{"formula": "(101) surface of α-cristobalite SiO₂ with 4.9 Q³ silanols/nm²", "case": "band of the C-C stretch of CH bonded to two C and Ru (the lower in wavenumber of 2 such; one mode per cell) at the reacting site before the step O-Ru(C5H5)* + H2O + H2O → O-Ru(OH)* + CpH + H2O (earlier: RuCp2 binds at O-H and loses Cp as CpH), 1.6 nm² cell", "xc": "PBEsol", "remark": "such values missed their lab check in r2SCAN+rVV10", "harmonic vibrational frequency [cm-1]": 1106}